Crystal & Space group & Theory & low-frequency dielectric constant \\
\hline
BaMgS2O8 & R-3 & DFT-r2SCAN & 7.4 \\
Cd$_{3}$BeTe$_{3}$S & Cm & DFT-r2SCAN & 10.6 \\